Relaxed structures from a DFT study of the step O-H* + MoO2Cl2 → O-MoO2Cl* + HCl on TiN(111), with a full layer of O in the places of the next N, and H on one O in three

They can include metastable forms, forms that only their symmetry keeps from distorting, and reference structures, such as a clean host or a free molecule. Many lattices were held, and may come from another functional. Learned potentials proposed many of the starting structures, and made any amorphous part.

A slab (4 H, 36 N, 24 O and 48 Ti atoms), relaxed in r2SCAN+rVV10 with the first 48 atoms held:
112
Lattice="10.3475 0 0 -5.1737 8.9612 0 0 0 20" pbc="T T F"
O 1.725 0 4.75
O 6.898 0 4.75
O -0.862 1.494 4.75
O 4.311 1.494 4.75
O 1.725 2.987 4.75
O 6.898 2.987 4.75
O -0.862 4.481 4.75
O 4.311 4.481 4.75
O -3.449 5.974 4.75
O 1.725 5.974 4.75
O -0.862 7.468 4.75
O 4.312 7.468 4.75
Ti 3.449 0 5.7
Ti 8.623 0 5.7
Ti 0.862 1.494 5.7
Ti 6.036 1.494 5.7
Ti -1.725 2.987 5.7
Ti 3.449 2.987 5.7
Ti 0.862 4.481 5.7
Ti 6.036 4.481 5.7
Ti -1.725 5.974 5.7
Ti 3.449 5.974 5.7
Ti -4.311 7.468 5.7
Ti 0.862 7.468 5.7
N 0 0 6.92
N 5.174 0 6.92
N 2.587 1.494 6.92
N 7.761 1.494 6.92
N 0 2.987 6.92
N 5.174 2.987 6.92
N -2.587 4.481 6.92
N 2.587 4.481 6.92
N 0 5.974 6.92
N 5.174 5.974 6.92
N -2.587 7.468 6.92
N 2.587 7.468 6.92
Ti 1.725 0 8.139
Ti 6.898 0 8.139
Ti -0.862 1.494 8.139
Ti 4.311 1.494 8.139
Ti 1.725 2.987 8.139
Ti 6.898 2.987 8.139
Ti -0.862 4.481 8.139
Ti 4.311 4.481 8.139
Ti -3.449 5.974 8.139
Ti 1.725 5.974 8.139
Ti -0.862 7.468 8.139
Ti 4.312 7.468 8.139
N 0.861 1.497 9.366
N 6.034 1.497 9.365
N -1.72 2.987 9.365
N 3.453 2.987 9.366
N 0.86 4.477 9.363
N 6.034 4.477 9.364
N -1.726 5.978 9.366
N 3.447 5.978 9.366
N -4.307 7.468 9.366
N 0.867 7.468 9.365
N -1.727 8.957 9.364
N 3.447 8.958 9.364
Ti 2.586 1.493 10.587
Ti 7.76 1.493 10.587
Ti 0.001 2.989 10.606
Ti 5.175 2.988 10.606
Ti -2.587 4.479 10.588
Ti 2.587 4.479 10.587
Ti -0.001 5.974 10.587
Ti 5.173 5.974 10.588
Ti -2.586 7.469 10.606
Ti 2.588 7.469 10.606
Ti -5.174 8.96 10.587
Ti 0 8.96 10.587
N -0.858 1.501 11.818
N 4.316 1.501 11.818
N 1.712 2.986 11.819
N 6.885 2.986 11.819
N -0.856 4.469 11.819
N 4.317 4.469 11.819
N -3.445 5.982 11.818
N 1.729 5.982 11.818
N -0.875 7.467 11.819
N 4.298 7.467 11.819
N -3.443 8.95 11.819
N 1.73 8.95 11.819
Ti 3.489 0.07 13.005
Ti 8.663 0.069 13.004
Ti 0.902 1.422 13
Ti 6.077 1.423 13
Ti 3.367 2.986 13
Ti 8.541 2.985 13
Ti 0.902 4.549 13.004
Ti 6.076 4.549 13.004
Ti -1.685 5.903 13
Ti 3.489 5.903 13.001
Ti 0.78 7.466 13
Ti 5.954 7.466 13
O 2.585 1.49 14.021
O 7.759 1.49 14.021
O 2.585 4.477 14.021
O 7.759 4.477 14.02
O -0.002 5.971 14.02
O 5.172 5.971 14.021
O -0.002 8.957 14.02
O 5.172 8.957 14.02
O -0.003 2.983 14.132
O 5.171 2.983 14.132
O -2.589 7.464 14.132
O 2.584 7.463 14.132
H -0.004 2.98 15.095
H 5.169 2.98 15.095
H -2.59 7.461 15.095
H 2.581 7.461 15.095

A slab (4 H, 36 N, 24 O and 48 Ti atoms), relaxed in rev-vdW-DF2 with the first 48 atoms held:
112
Lattice="10.3475 0 0 -5.1737 8.9612 0 0 0 20" pbc="T T F"
O 1.725 0 4.75
O 6.898 0 4.75
O -0.862 1.494 4.75
O 4.311 1.494 4.75
O 1.725 2.987 4.75
O 6.898 2.987 4.75
O -0.862 4.481 4.75
O 4.311 4.481 4.75
O -3.449 5.974 4.75
O 1.725 5.974 4.75
O -0.862 7.468 4.75
O 4.312 7.468 4.75
Ti 3.449 0 5.7
Ti 8.623 0 5.7
Ti 0.862 1.494 5.7
Ti 6.036 1.494 5.7
Ti -1.725 2.987 5.7
Ti 3.449 2.987 5.7
Ti 0.862 4.481 5.7
Ti 6.036 4.481 5.7
Ti -1.725 5.974 5.7
Ti 3.449 5.974 5.7
Ti -4.311 7.468 5.7
Ti 0.862 7.468 5.7
N 0 0 6.92
N 5.174 0 6.92
N 2.587 1.494 6.92
N 7.761 1.494 6.92
N 0 2.987 6.92
N 5.174 2.987 6.92
N -2.587 4.481 6.92
N 2.587 4.481 6.92
N 0 5.974 6.92
N 5.174 5.974 6.92
N -2.587 7.468 6.92
N 2.587 7.468 6.92
Ti 1.725 0 8.139
Ti 6.898 0 8.139
Ti -0.862 1.494 8.139
Ti 4.311 1.494 8.139
Ti 1.725 2.987 8.139
Ti 6.898 2.987 8.139
Ti -0.862 4.481 8.139
Ti 4.311 4.481 8.139
Ti -3.449 5.974 8.139
Ti 1.725 5.974 8.139
Ti -0.862 7.468 8.139
Ti 4.312 7.468 8.139
N 0.861 1.497 9.368
N 6.035 1.498 9.368
N -1.72 2.988 9.368
N 3.453 2.988 9.368
N 0.86 4.477 9.366
N 6.034 4.477 9.366
N -1.726 5.978 9.368
N 3.448 5.978 9.368
N -4.307 7.468 9.368
N 0.866 7.468 9.368
N -1.727 8.958 9.366
N 3.447 8.958 9.366
Ti 0 -0.001 10.592
Ti 5.174 -0.001 10.591
Ti 2.586 1.494 10.592
Ti 7.76 1.494 10.592
Ti 0.001 2.989 10.61
Ti 5.175 2.989 10.609
Ti -2.587 4.48 10.592
Ti 2.587 4.48 10.592
Ti -0.001 5.974 10.591
Ti 5.173 5.974 10.592
Ti -2.586 7.469 10.609
Ti 2.588 7.469 10.609
N -0.857 1.502 11.821
N 4.316 1.502 11.821
N 1.712 2.987 11.822
N 6.886 2.987 11.823
N -0.856 4.47 11.823
N 4.318 4.469 11.823
N -3.444 5.983 11.821
N 1.729 5.983 11.821
N -0.875 7.467 11.823
N 4.299 7.467 11.823
N -3.443 8.95 11.823
N 1.731 8.95 11.822
Ti 3.489 0.069 13.011
Ti 8.663 0.068 13.011
Ti 0.902 1.425 13.007
Ti 6.076 1.425 13.007
Ti 3.37 2.987 13.007
Ti 8.544 2.986 13.007
Ti 0.902 4.548 13.011
Ti 6.076 4.549 13.011
Ti -1.685 5.905 13.007
Ti 3.489 5.905 13.007
Ti 0.783 7.467 13.007
Ti 5.957 7.467 13.007
O 2.585 1.491 14.038
O 7.759 1.491 14.039
O 2.586 4.478 14.038
O 7.759 4.478 14.038
O -0.002 5.971 14.038
O 5.172 5.971 14.038
O -0.001 8.958 14.038
O 5.172 8.958 14.038
O -0.002 2.984 14.148
O 5.172 2.984 14.148
O -2.589 7.464 14.147
O 2.585 7.464 14.148
H -0.004 2.981 15.122
H 5.17 2.98 15.121
H -2.59 7.461 15.121
H 2.582 7.462 15.121

A slab (4 H, 36 N, 24 O and 48 Ti atoms), relaxed in PBEsol with the first 48 atoms held:
112
Lattice="10.3475 0 0 -5.1737 8.9612 0 0 0 20" pbc="T T F"
O 1.725 0 4.75
O 6.898 0 4.75
O -0.862 1.494 4.75
O 4.311 1.494 4.75
O 1.725 2.987 4.75
O 6.898 2.987 4.75
O -0.862 4.481 4.75
O 4.311 4.481 4.75
O -3.449 5.974 4.75
O 1.725 5.974 4.75
O -0.862 7.468 4.75
O 4.312 7.468 4.75
Ti 3.449 0 5.7
Ti 8.623 0 5.7
Ti 0.862 1.494 5.7
Ti 6.036 1.494 5.7
Ti -1.725 2.987 5.7
Ti 3.449 2.987 5.7
Ti 0.862 4.481 5.7
Ti 6.036 4.481 5.7
Ti -1.725 5.974 5.7
Ti 3.449 5.974 5.7
Ti -4.311 7.468 5.7
Ti 0.862 7.468 5.7
N 0 0 6.92
N 5.174 0 6.92
N 2.587 1.494 6.92
N 7.761 1.494 6.92
N 0 2.987 6.92
N 5.174 2.987 6.92
N -2.587 4.481 6.92
N 2.587 4.481 6.92
N 0 5.974 6.92
N 5.174 5.974 6.92
N -2.587 7.468 6.92
N 2.587 7.468 6.92
Ti 1.725 0 8.139
Ti 6.898 0 8.139
Ti -0.862 1.494 8.139
Ti 4.311 1.494 8.139
Ti 1.725 2.987 8.139
Ti 6.898 2.987 8.139
Ti -0.862 4.481 8.139
Ti 4.311 4.481 8.139
Ti -3.449 5.974 8.139
Ti 1.725 5.974 8.139
Ti -0.862 7.468 8.139
Ti 4.312 7.468 8.139
N 0.861 1.498 9.352
N 6.034 1.498 9.352
N -1.72 2.988 9.352
N 3.454 2.988 9.352
N 0.86 4.477 9.35
N 6.034 4.477 9.35
N -1.726 5.978 9.352
N 3.448 5.978 9.352
N -4.307 7.468 9.352
N 0.867 7.468 9.352
N -1.727 8.958 9.35
N 3.447 8.958 9.35
Ti 0 0 10.564
Ti 5.174 0 10.564
Ti 2.586 1.494 10.564
Ti 7.76 1.494 10.564
Ti 0.001 2.989 10.587
Ti 5.175 2.989 10.586
Ti -2.586 4.48 10.564
Ti 2.587 4.48 10.564
Ti -0.001 5.974 10.564
Ti 5.173 5.974 10.564
Ti -2.586 7.47 10.586
Ti 2.588 7.47 10.586
N -0.857 1.502 11.784
N 4.316 1.502 11.784
N 1.712 2.987 11.785
N 6.886 2.987 11.785
N -0.856 4.47 11.785
N 4.318 4.47 11.785
N -3.444 5.983 11.784
N 1.729 5.983 11.784
N -0.875 7.468 11.785
N 4.299 7.468 11.785
N -3.443 8.95 11.785
N 1.731 8.95 11.785
Ti 3.491 0.072 12.961
Ti 8.664 0.071 12.961
Ti 0.904 1.422 12.956
Ti 6.078 1.422 12.956
Ti 3.366 2.987 12.956
Ti 8.54 2.986 12.956
Ti 0.904 4.552 12.96
Ti 6.078 4.552 12.961
Ti -1.683 5.902 12.956
Ti 3.491 5.902 12.956
Ti 0.779 7.467 12.956
Ti 5.953 7.467 12.956
O 2.586 1.491 13.98
O 7.759 1.491 13.98
O 2.585 4.478 13.98
O 7.759 4.478 13.98
O -0.001 5.972 13.98
O 5.172 5.972 13.98
O -0.002 8.958 13.98
O 5.172 8.959 13.98
O -0.002 2.984 14.083
O 5.172 2.984 14.083
O -2.588 7.465 14.083
O 2.585 7.465 14.083
H -0.004 2.98 15.056
H 5.17 2.98 15.056
H -2.59 7.461 15.056
H 2.582 7.461 15.056

A slab (1 Cl, 3 H, 1 Mo, 36 N, 26 O and 48 Ti atoms), relaxed in r2SCAN+rVV10 with the first 48 atoms held:
115
Lattice="10.3475 0 0 -5.1737 8.9612 0 0 0 22" pbc="T T F"
O 1.725 0 4.75
O 6.898 0 4.75
O -0.862 1.494 4.75
O 4.311 1.494 4.75
O 1.725 2.987 4.75
O 6.898 2.987 4.75
O -0.862 4.481 4.75
O 4.311 4.481 4.75
O -3.449 5.974 4.75
O 1.725 5.974 4.75
O -0.862 7.468 4.75
O 4.312 7.468 4.75
Ti 3.449 0 5.7
Ti 8.623 0 5.7
Ti 0.862 1.494 5.7
Ti 6.036 1.494 5.7
Ti -1.725 2.987 5.7
Ti 3.449 2.987 5.7
Ti 0.862 4.481 5.7
Ti 6.036 4.481 5.7
Ti -1.725 5.974 5.7
Ti 3.449 5.974 5.7
Ti -4.311 7.468 5.7
Ti 0.862 7.468 5.7
N 0 0 6.92
N 5.174 0 6.92
N 2.587 1.494 6.92
N 7.761 1.494 6.92
N 0 2.987 6.92
N 5.174 2.987 6.92
N -2.587 4.481 6.92
N 2.587 4.481 6.92
N 0 5.974 6.92
N 5.174 5.974 6.92
N -2.587 7.468 6.92
N 2.587 7.468 6.92
Ti 1.725 0 8.139
Ti 6.898 0 8.139
Ti -0.862 1.494 8.139
Ti 4.311 1.494 8.139
Ti 1.725 2.987 8.139
Ti 6.898 2.987 8.139
Ti -0.862 4.481 8.139
Ti 4.311 4.481 8.139
Ti -3.449 5.974 8.139
Ti 1.725 5.974 8.139
Ti -0.862 7.468 8.139
Ti 4.312 7.468 8.139
N 8.622 0 9.362
N 0.863 1.499 9.363
N 6.039 1.493 9.364
N -1.719 2.989 9.364
N 3.455 2.986 9.364
N 0.863 4.481 9.367
N 6.032 4.48 9.365
N -1.731 5.979 9.367
N 3.447 5.976 9.365
N -4.314 7.471 9.365
N 0.862 7.465 9.362
N -1.727 8.957 9.366
Ti -0.004 0.011 10.595
Ti 5.174 0.001 10.586
Ti 2.586 1.494 10.597
Ti 7.762 1.503 10.57
Ti 0.005 2.992 10.604
Ti 5.187 2.973 10.592
Ti 2.592 4.468 10.578
Ti 7.757 4.477 10.6
Ti -0.017 5.976 10.578
Ti 5.173 5.974 10.591
Ti -2.601 7.47 10.591
Ti 2.581 7.474 10.603
N 4.309 1.507 11.807
N 9.481 1.491 11.819
N 1.709 2.986 11.822
N 6.885 2.992 11.808
N -0.852 4.477 11.804
N 4.308 4.483 11.824
N -3.44 5.986 11.82
N 1.728 5.98 11.814
N -0.856 7.469 11.826
N 4.304 7.455 11.806
N -3.438 8.949 11.822
N 1.725 8.951 11.803
Ti 6.028 1.447 12.942
Ti 8.596 3.021 12.942
Ti 3.495 0.065 13.007
Ti 0.904 1.432 13.012
Ti 3.374 3.002 13.01
Ti 0.902 4.542 13.006
Ti 6.073 4.546 13.009
Ti -1.692 5.904 13.004
Ti 5.968 7.477 13.004
Ti 3.484 8.916 12.994
Ti 3.459 5.983 13.087
Ti 0.851 7.472 13.09
O 5.185 0.001 14.02
O 10.337 0.011 14.017
O 2.591 1.491 14.008
O 2.591 4.487 14.008
O 7.757 4.461 14.013
O -0.004 5.981 14.007
O 5.171 5.965 14.011
O 2.572 7.467 13.996
O -0.002 2.991 14.117
O 5.169 2.983 14.115
O -2.585 7.464 14.138
O 7.736 1.489 14.182
H 5.257 2.925 15.087
H -0.125 2.963 15.089
H -2.584 7.458 15.103
Mo 7.763 1.599 16.09
O 6.337 2.41 16.544
O -1.209 2.512 16.51
Cl 2.672 8.543 17.082

A slab (1 Cl, 3 H, 1 Mo, 36 N, 26 O and 48 Ti atoms), relaxed in rev-vdW-DF2 with the first 48 atoms held:
115
Lattice="10.3475 0 0 -5.1737 8.9612 0 0 0 22" pbc="T T F"
O 1.725 0 4.75
O 6.898 0 4.75
O -0.862 1.494 4.75
O 4.311 1.494 4.75
O 1.725 2.987 4.75
O 6.898 2.987 4.75
O -0.862 4.481 4.75
O 4.311 4.481 4.75
O -3.449 5.974 4.75
O 1.725 5.974 4.75
O -0.862 7.468 4.75
O 4.312 7.468 4.75
Ti 3.449 0 5.7
Ti 8.623 0 5.7
Ti 0.862 1.494 5.7
Ti 6.036 1.494 5.7
Ti -1.725 2.987 5.7
Ti 3.449 2.987 5.7
Ti 0.862 4.481 5.7
Ti 6.036 4.481 5.7
Ti -1.725 5.974 5.7
Ti 3.449 5.974 5.7
Ti -4.311 7.468 5.7
Ti 0.862 7.468 5.7
N 0 0 6.92
N 5.174 0 6.92
N 2.587 1.494 6.92
N 7.761 1.494 6.92
N 0 2.987 6.92
N 5.174 2.987 6.92
N -2.587 4.481 6.92
N 2.587 4.481 6.92
N 0 5.974 6.92
N 5.174 5.974 6.92
N -2.587 7.468 6.92
N 2.587 7.468 6.92
Ti 1.725 0 8.139
Ti 6.898 0 8.139
Ti -0.862 1.494 8.139
Ti 4.311 1.494 8.139
Ti 1.725 2.987 8.139
Ti 6.898 2.987 8.139
Ti -0.862 4.481 8.139
Ti 4.311 4.481 8.139
Ti -3.449 5.974 8.139
Ti 1.725 5.974 8.139
Ti -0.862 7.468 8.139
Ti 4.312 7.468 8.139
N 8.623 0 9.365
N 0.864 1.499 9.366
N 6.039 1.493 9.367
N -1.719 2.989 9.367
N 3.455 2.986 9.367
N 0.863 4.48 9.37
N 6.033 4.48 9.367
N -1.731 5.979 9.369
N 3.448 5.976 9.368
N -4.313 7.471 9.368
N 0.862 7.465 9.365
N -1.726 8.957 9.369
Ti -0.003 0.011 10.599
Ti 5.175 0 10.592
Ti 2.586 1.494 10.601
Ti 7.762 1.502 10.578
Ti 0.005 2.99 10.607
Ti 5.185 2.976 10.597
Ti 2.592 4.47 10.584
Ti 7.757 4.477 10.603
Ti -0.015 5.976 10.583
Ti 5.174 5.974 10.595
Ti -2.598 7.47 10.596
Ti 2.581 7.473 10.606
N 4.31 1.507 11.812
N 9.482 1.491 11.824
N 1.71 2.986 11.827
N 6.885 2.992 11.812
N -0.853 4.476 11.809
N 4.308 4.484 11.83
N -3.441 5.986 11.824
N 1.728 5.98 11.818
N -0.857 7.469 11.831
N 4.303 7.456 11.81
N -3.438 8.95 11.826
N 1.725 8.951 11.807
Ti 3.494 0.063 13.014
Ti 0.902 1.434 13.018
Ti 6.028 1.448 12.952
Ti 3.376 3 13.018
Ti 8.597 3.02 12.951
Ti 0.901 4.54 13.015
Ti 6.072 4.543 13.015
Ti -1.693 5.906 13.012
Ti 5.971 7.476 13.012
Ti 3.483 8.917 13
Ti 3.458 5.981 13.091
Ti 0.852 7.472 13.09
O 5.185 0.003 14.037
O 10.338 0.009 14.035
O 2.59 1.491 14.027
O 2.59 4.485 14.027
O 7.759 4.462 14.031
O -0.005 5.979 14.026
O 5.173 5.967 14.029
O 2.575 7.468 14.014
O -0.004 2.99 14.135
O 5.17 2.982 14.132
O 7.738 1.49 14.205
O -2.585 7.465 14.156
H 5.259 2.923 15.116
H -0.128 2.961 15.119
H -2.585 7.459 15.131
Mo 7.762 1.594 16.12
O -1.201 2.512 16.549
O 6.327 2.41 16.581
Cl 2.674 8.529 17.105

A slab (1 Cl, 3 H, 1 Mo, 36 N, 26 O and 48 Ti atoms), relaxed in PBEsol with the first 48 atoms held:
115
Lattice="10.3475 0 0 -5.1737 8.9612 0 0 0 22" pbc="T T F"
O 1.725 0 4.75
O 6.898 0 4.75
O -0.862 1.494 4.75
O 4.311 1.494 4.75
O 1.725 2.987 4.75
O 6.898 2.987 4.75
O -0.862 4.481 4.75
O 4.311 4.481 4.75
O -3.449 5.974 4.75
O 1.725 5.974 4.75
O -0.862 7.468 4.75
O 4.312 7.468 4.75
Ti 3.449 0 5.7
Ti 8.623 0 5.7
Ti 0.862 1.494 5.7
Ti 6.036 1.494 5.7
Ti -1.725 2.987 5.7
Ti 3.449 2.987 5.7
Ti 0.862 4.481 5.7
Ti 6.036 4.481 5.7
Ti -1.725 5.974 5.7
Ti 3.449 5.974 5.7
Ti -4.311 7.468 5.7
Ti 0.862 7.468 5.7
N 0 0 6.92
N 5.174 0 6.92
N 2.587 1.494 6.92
N 7.761 1.494 6.92
N 0 2.987 6.92
N 5.174 2.987 6.92
N -2.587 4.481 6.92
N 2.587 4.481 6.92
N 0 5.974 6.92
N 5.174 5.974 6.92
N -2.587 7.468 6.92
N 2.587 7.468 6.92
Ti 1.725 0 8.139
Ti 6.898 0 8.139
Ti -0.862 1.494 8.139
Ti 4.311 1.494 8.139
Ti 1.725 2.987 8.139
Ti 6.898 2.987 8.139
Ti -0.862 4.481 8.139
Ti 4.311 4.481 8.139
Ti -3.449 5.974 8.139
Ti 1.725 5.974 8.139
Ti -0.862 7.468 8.139
Ti 4.312 7.468 8.139
N 8.622 0 9.349
N 0.864 1.499 9.35
N 0.862 7.465 9.349
N 6.039 1.494 9.351
N -1.719 2.988 9.351
N 3.455 2.987 9.351
N 0.863 4.48 9.353
N 6.032 4.48 9.351
N -1.73 5.979 9.352
N 3.447 5.976 9.352
N -4.313 7.471 9.351
N -1.726 8.958 9.352
Ti -0.003 0.011 10.571
Ti 5.176 0.001 10.564
Ti 2.587 1.494 10.573
Ti 7.762 1.5 10.554
Ti 0.005 2.99 10.584
Ti 5.184 2.977 10.573
Ti 2.591 4.47 10.557
Ti 7.757 4.478 10.572
Ti -0.014 5.974 10.556
Ti 5.173 5.975 10.567
Ti -2.597 7.47 10.572
Ti 2.581 7.474 10.58
N 4.31 1.508 11.775
N 9.481 1.49 11.788
N 1.711 2.987 11.792
N 6.886 2.992 11.774
N -0.851 4.477 11.771
N 4.308 4.483 11.793
N -3.441 5.986 11.785
N 1.728 5.979 11.781
N -0.857 7.47 11.791
N 4.303 7.457 11.772
N -3.439 8.95 11.788
N 1.726 8.951 11.771
Ti 6.022 1.446 12.903
Ti -1.748 3.028 12.899
Ti 3.495 0.066 12.964
Ti 0.901 1.433 12.969
Ti 3.374 3 12.973
Ti 0.902 4.543 12.972
Ti 6.073 4.545 12.964
Ti -1.69 5.905 12.959
Ti 3.459 5.98 13.037
Ti 0.853 7.474 13.034
Ti 5.968 7.475 12.961
Ti 3.484 8.91 12.954
O 5.182 0.003 13.976
O 10.34 0.006 13.974
O 2.589 1.489 13.968
O 2.589 4.487 13.968
O 7.759 4.463 13.971
O -0.004 5.979 13.965
O 5.175 5.968 13.968
O 2.576 7.467 13.958
O 7.735 1.49 14.146
O -0.007 2.99 14.074
O 5.176 2.983 14.072
O -2.585 7.465 14.09
H 5.315 2.919 15.056
H -0.183 2.953 15.059
H -2.584 7.457 15.064
Mo 7.764 1.678 16.037
O -1.194 2.601 16.422
O 6.333 2.512 16.459
Cl 2.672 8.676 17.111
